First-principles data

Task: estimate the DFT (PBEsol) result for Ba2ZrTaO6 in Fm-3m.
Answer: bulk modulus 177 GPa

Q: What does DFT (PBE) give for Sb5As3 in R3m?
A: The bulk modulus is 36 GPa.

Q: What does PET-OMat-S (machine-learned potential) give for Al6AsP2Sb3 in Cm, No. 8?
A: The bulk modulus is 58 GPa.

Q: What does DFT (PBE) give for CsRbGeF6 in F-43m, No. 216?
A: The bulk modulus is 15 GPa.